DFT results

[HISS] CaBi₂O₆ (11-20) surface (space group P-31m, #162), d_slab = 11.1 Å: EA = 5.92 eV
[TM] Zr4NbN4 (space group I4/m), neutral Zr interstitial, 36-atom cell, from the pure elements (remark: doubtful: it includes the strain energy of another functional's geometry): defect formation enthalpy ΔHf = 8.35 eV
[hybrid DFT (HSE06)] Li₅HF₄ (space group R-3m, #166), Zn_Li center (site 2 of 3), 1 in every 20 substituted (remark: doubtful: it includes the strain energy of another functional's geometry): ΔE_sub = 3.82 eV
[DFT (r2SCAN)] Cu₂PtNiAl₄ (space group P4/mmm, #123): cell volume per atom = 13.0 Å3/atom
[DFT (r2SCAN)] CrIr₅, (10-10) slab, ~12 Å thick ({11-20} of the parent hexagonal lattice) (remark: doubtful: a missing or small moment may come from starting with too little spin, or none): density of electronic states g(E) within roughly 0.2 eV on either side of the Fermi level = 1.190 states/eV per atom
[hybrid DFT (HSE06)] hexagonal ZrO (10-11) surface (space group P-62m, #189), d_slab = 7.8 Å: work function φ = 3.11 eV
[DFT (r2SCAN)] Ga4Al3AsSb6 (space group P1), neutral Ga vacancy (site 4 of 4), 42-atom cell (remark: doubtful: the moment doesn't fit the electron count, so bands are partly filled on this k-mesh): calculated energy gap between occupied and unoccupied states = 0.000 eV
[hybrid DFT (HSE06)] Hf2Zr3C5 (space group C2/m): calculated band gap = 0.00 eV
[optB86b-vdW] Chevrel-phase Mo₃S₄, Se_S center (3-fold site), 1 in every 16 substituted (remark: doubtful: it includes the strain energy of another functional's geometry): ΔE_sub = 0.44 eV
[r2SCAN+rVV10] PtTa₂Se₆ (space group C2/m, #12): average distance d_avg from Se to the 3 nearest atoms = 2.593 Å
[DFT (r2SCAN)] GaI₂ (100) surface (space group C2, #5), d_slab = 8.2 Å: surface formation energy = 0.05 J m-2
[HSEsol] HfCoSi₂ (001) surface (space group Cmcm, #63), d_slab = 7.8 Å (remark: doubtful): work function φ = 4.47 eV
[DFT-LDA] NbSeSI₂ (space group P-1, #2), two-dimensional crystal, 1-layer slab: calculated band gap = 1.41 eV
[HSE06+D3(BJ)] W₂ReS₃Se₃ (space group Cm, #8), two-dimensional crystal, 2 monolayers: calculated band gap = 0.00 eV
[DFT (PBEsol)] Pd₈GaGe₂ (001) surface (space group Immm, #71), d_slab = 17.4 Å: surface formation energy = 1.59 J m-2
[DFT (PBEsol)] TlCoBiCl6 (space group P312), (11-20) surface, 13.4 Å film: surface formation energy = 0.13 J m-2
[DFT (PBEsol)] Na₃Ba₃AsSb₂ (10-10) surface (space group P-62m, #189), d_slab = 21.6 Å: EA = 2.34 eV
[vdW-DF2] Cu₃Ag₃Sn₂Sb₂ (space group Pm, #6): calculated band gap = 0.00 eV
[DFT (PBEsol)] Sc₃Rh₂In₃ (space group P-62m, #189), Sn_In center, 1 in every 9 substituted: density of electronic states g(E) within roughly 0.4 eV on either side of the Fermi level = 0.610 states/eV per atom
[GFN1-xTB (tight binding)] Si4GeSn3 (space group P3m1): single-crystal elastic constant C44 = 20.14 GPa, Poisson's ratio (Hill) = 0.339, Vickers hardness (empirical model) = 3.593 GPa
[WC] La3TiAlS7 (space group P63): density of electronic states g(E) within roughly 0.4 eV on either side of the Fermi level = 0.289 states/eV per atom, electron spin polarization in an energy window around EF = 60.02 %, max. atomic spin moment ms = 1.201 μB
[HSEsol] MnCoGa (110) surface (space group I4mm, #107), d_slab = 10.4 Å (remark: doubtful: the run may have ended in a false, metastable or unconverged electronic or spin state): work function φ = 4.79 eV
[DFT (PBEsol)] Hf3GaC2 (space group P63/mmc): density of electronic states g(E) within roughly 0.4 eV on either side of the Fermi level = 0.239 states/eV per atom
[PBE0-1/3] Li₂RaGeTe₂Se₂ (space group Fmm2, #42): calculated band gap = 3.01 eV